First-principles data

## amorphous InGaZnO4, O atom (bonded to 2 In and 1 Ga; 3.00 Å from the defect) at interstitial H (charge -1; as a hydroxyl; nearest metals Zn at 2.4 Å, Zn at 2.5 Å, In at 2.6 Å, Zn at 3.0 Å and Ga at 3.4 Å)
HSE06 on r²SCAN geometries results
remark: such values missed their lab check; a learned potential made the glass; metals trap two of the electrons, and in HSE06 such forms are almost never as stable as charge +1
¹⁷O quadrupolar coupling constant C_Q: 4.13 MHz